* Pca2_1 Hf₀.₅Zr₀.₅O₂ (001) slab in vacuum (6 cation layers), polar axis c, Hf and Zr in alternate planes, with 1 × (Cl⁻ added on the positive face and H⁺ added on the negative face) per 26 Å² cell: HSE06 on r²SCAN+rVV10 geometries (remark: not checked against measurements; rough, as the bare film leaves this phase) HCl adsorption energy per pair of charges placed on the faces, relative to the clean slab (negative if exothermic) -0.694 eV